Calculated properties

transition-state theory on ωB97M-V//r2SCAN+rVV10 gives the reaction [C4H9S]* + Ru(tmm)(CO)3 → [C4H9S]Ru(tmm)(CO)2* + CO (Ru(tmm)(CO)3 = tricarbonyl(trimethylenemethane)ruthenium) at a full inhibitor layer of butanethiol (bound by BuSH → C4H9S* + H*; 0.8 per nm²) on adsorbate-free amorphous HfO2 (cell footprint 1.19 nm², gas pressure set to 10 Pa) (remark: not checked against measurements; an unconfirmed saddle; one patch of a glass that a learned potential made; with estimated vibrations) a Arrhenius activation energy of the reaction from the adsorbed state (250 °C) of 1.72 eV, a log10 of the rate constant of the reaction from the adsorbed state in s⁻¹ (250 °C) of -3.5, a log10 of the reverse rate constant in s⁻¹ (250 °C) of 2.1 and a log10 of the reaction probability per collision (250 °C) of -9.5.